Computed values

We ran transition-state theory on ωB97M-V//r2SCAN+rVV10 on the reaction Ru(tmm)(CO)3 → Ru(tmm)(CO)2* + CO (Ru(tmm)(CO)3 = tricarbonyl(trimethylenemethane)ruthenium) at a full inhibitor layer of acetylacetone (enol) (bound by Hacac + OH* → C5H7O2* + H2O; 3.3 per nm²) on amorphous HfO$_{2}$ film surface with an areal OH density of 6.7/nm² (1.19 nm² slab cell, gas phase at 10 Pa) (remark: not checked against measurements; from a constrained structure, not a true saddle; one patch of a glass that a learned potential made; with estimated vibrations) and found that its log10 of the forward rate constant from the adsorbed state (s⁻¹) at 250 °C is -27.4.
When the reaction [C4H9O3P]H* + RuCp2 → [C4H9O3P]Ru(C5H5)* + CpH (RuCp2 = bis(cyclopentadienyl)ruthenium) at a full inhibitor layer of butylphosphonic acid (bound by BuPO3H2 → PC4H10O3* + ½ H2; 5.4 per nm²) on bare Cu(111) (1.48 nm² cell, gas at 10 Pa) is calculated with transition-state theory on rev-vdW-DF2//r2SCAN+rVV10 (remark: not checked against measurements; from a constrained structure, not a true saddle; with estimated vibrations), the log10 of the forward rate constant from the adsorbed state (s⁻¹) at 250 °C is -45.8.
When the reaction [C2F3O2]* + Ru(EtCp)2 → EtCp* + [C2F3O2]Ru(EtCp) (Ru(EtCp)2 = bis(ethylcyclopentadienyl)ruthenium) at a full inhibitor layer of CF3COOH (bound by CF3COOH + NH2* → C2O2F3* + NH3; 3.4 per nm²) on NH$_{2}$/NH-terminated amorphous Si$_{3}$N$_{4}$ (4.3 NH$_{2}$/nm², 4.3 NH/nm²) (1.16 nm² slab cell, gas phase at 10 Pa) is calculated with transition-state theory on rev-vdW-DF2//r2SCAN+rVV10 (remark: not checked against measurements; a structure isn't fully relaxed; from a constrained structure, not a true saddle; its edge-sharing tetrahedra may be unusually reactive; one patch of a glass that a learned potential made; other bonds change too; the slab has a lower form; with estimated vibrations), the log10 of the forward rate constant from the adsorbed state (s⁻¹) at 250 °C is -41.3.
When the reaction [C5H14NSi]* + HfCl4 → Cl* + [C5H14NSi]HfCl3* at a full inhibitor layer of (dimethylamino)trimethylsilane (bound by SiMe3(NMe2) → SiC5H14N* + ½ H2; 1.9 per nm²) on bare Ru(0001) (1.57 nm² cell, gas at 10 Pa) is calculated with transition-state theory on rev-vdW-DF2//r2SCAN+rVV10 (remark: not checked against measurements; with estimated vibrations), the log10 of the forward rate constant from the adsorbed state (s⁻¹) at 250 °C is 0.6.
When the reaction O-H* + MoOCl4 → O-MoOCl3* + HCl at a full inhibitor layer of aniline (bound by aniline + OH* → C6H6N* + H2O; 4.5 per nm²), less one molecule per cell, on amorphous Al2O3 with 7.2 OH per nm² (1.11 nm² cell, gas at 10 Pa) is calculated with transition-state theory on rev-vdW-DF2//r2SCAN+rVV10 (remark: not checked against measurements; from a constrained structure, not a true saddle; one patch of a glass that a learned potential made; the slab has a lower form; the true top may be higher; with estimated vibrations), the log10 of the forward rate constant from the adsorbed state (s⁻¹) at 400 °C is -0.3.
We ran transition-state theory on HSE06-D3(BJ)//r2SCAN+rVV10 on the reaction O-H* + HfCpCl3 → O-HfCl3* + CpH (HfCpCl3 = trichloro(cyclopentadienyl)hafnium) at a full inhibitor layer of acetic acid (bound by AcOH + OH* → C2H3O2* + H2O; 3.4 per nm²) on amorphous SiO$_{2}$ film surface with an areal OH density of 4.1/nm² (1.45 nm² slab cell, gas phase at 10 Pa) (remark: not checked against measurements; one patch of a glass that a learned potential made; the slab has a lower form; with estimated vibrations) and found that its log10 of the forward rate constant from the adsorbed state (s⁻¹) at 250 °C is -12.0.
When the reaction [O]* + MoO2Cl2 → Cl* + [O]MoO2Cl* at a full inhibitor layer of pivalic acid (bound by tBuCOOH → C5H9O* + O* + ½ H2; 2.6 per nm²) on clean molybdenum (110) surface (1.54 nm² slab cell, gas phase at 10 Pa) is calculated with transition-state theory on rev-vdW-DF2//r2SCAN+rVV10 (remark: not checked against measurements; from a constrained structure, not a true saddle; the top may be a constrained point on the way into the layer; with estimated vibrations), the log10 of the forward rate constant from the adsorbed state (s⁻¹) at 400 °C is 9.9.
When the reaction [C5H7O2]* + MoCl5 → Cl* + [C5H7O2]MoCl4* at a full inhibitor layer of acetylacetone (enol) (bound by Hacac + OH* → C5H7O2* + H2O; 3.1 per nm²) on amorphous Ta$_{2}$O$_{5}$ film surface with an areal OH density of 4.7/nm² (1.27 nm² slab cell, gas phase at 10 Pa) is calculated with transition-state theory on HSE06-D3(BJ)//r2SCAN+rVV10 (remark: not checked against measurements; a higher saddle may lie on the way; an unconfirmed saddle; one patch of a glass that a learned potential made; the slab has a lower form; with estimated vibrations), the log10 of the forward rate constant from the adsorbed state (s⁻¹) at 400 °C is 1.9.
When the reaction [C4H12NSi]* + Mo(NMe2)4 → NMe2* + [C4H12NSi]Mo(NMe2)3* (Mo(NMe2)4 = tetrakis(dimethylamido)molybdenum) at a full inhibitor layer of bis(dimethylamino)dimethylsilane (bound by SiMe2(NMe2)2 → SiC4H12N* + C2H6N*; 1.1 per nm²) on bare TiN(100) (1.78 nm² cell, gas at 10 Pa) is calculated with transition-state theory on rev-vdW-DF2//r2SCAN+rVV10 (remark: not checked against measurements; a higher saddle may lie on the way; from a constrained structure, not a true saddle; its electronic state is in doubt; with estimated vibrations), the log10 of the forward rate constant from the adsorbed state (s⁻¹) at 250 °C is -31.7.
We ran transition-state theory on HSE06-D3(BJ)//r2SCAN+rVV10 on the reaction MoOF4 → MoOF3* + F* on amorphous TiO$_{2}$ film surface with an areal OH density of 4.1/nm² (1.46 nm² slab cell, gas phase at 10 Pa) (remark: r2SCAN+rVV10 missed its lab check on sticking probabilities; a lower path may exist; one patch of a glass that a learned potential made; with estimated vibrations) and found that its log10 of the forward rate constant from the adsorbed state (s⁻¹) at 250 °C is 7.4.
We ran transition-state theory on rev-vdW-DF2//r2SCAN+rVV10 on the reaction HfCp(NMe2)3 → Hf(C5H5)(NMe2)2* + NMe2* (HfCp(NMe2)3 = (cyclopentadienyl)tris(dimethylamido)hafnium) on amorphous WO$_{3}$ slab with a surface OH density of 4.1 per nm², modeling the native oxide on tungsten (1.46 nm² slab cell, gas phase at 10 Pa) (remark: this method missed its lab check on sticking probabilities; one patch of a glass that a learned potential made; with estimated vibrations) and found that its log10 of the forward rate constant from the adsorbed state (s⁻¹) at 250 °C is 10.8.
We ran transition-state theory on optB88-vdW//r2SCAN+rVV10 on the reaction Mo(NtBu)2(NMe2)2 → Mo(NtBu)(NMe2)2* + NtBu* (Mo(NtBu)2(NMe2)2 = bis(tert-butylimido)bis(dimethylamido)molybdenum) at a full inhibitor layer of 3-hexyne (bound by hexyne → C6H9* + ½ H2; 3.4 per nm²) on clean tungsten (110) surface (1.48 nm² slab cell, gas phase at 10 Pa) (remark: not checked against measurements; from a constrained structure, not a true saddle; its electronic state is in doubt; with estimated vibrations) and found that its log10 of the forward rate constant from the adsorbed state (s⁻¹) at 250 °C is -61.9.
When the reaction Si-H* + MoO2Br2 → Si-Br* + MoHO2Br on dimerized Si(100)-(2×1) surface saturated with one H atom per dimer atom (1.18 nm² slab cell, gas phase at 10 Pa) is calculated with transition-state theory on rev-vdW-DF2//r2SCAN+rVV10 (remark: this method missed its lab check on sticking probabilities; with estimated vibrations), the log10 of the forward rate constant from the adsorbed state (s⁻¹) at 250 °C is 3.0.